Calculated properties

At the HSE level, AuCuSn2 (11-20) (No. 148) (11.0 Å thick film) shows a computed energy gap of 0.00 eV.

According to r2SCAN+D3(BJ), a two-dimensional structure of ZrW2O8 (zirconium tungstate) (No. 164) (1 layer thick) has a formation enthalpy of -2.55 eV atom⁻¹.